Simulation summary

| Formula | Space group | Case | Functional | Remark | ν_res for phonon scattering [THz] |
|---|---|---|---|---|---|
| 4H-SiC | P6₃mc, hexagonal | P_C defect, 4H structure, k site of the C sublattice, defect charge +1 | HSE06 (partly with r2SCAN force constants) + T-matrix | not checked against measurements; the defect's scattering is probably a little low; a weak resonance can come from the cell's size | 7.2 |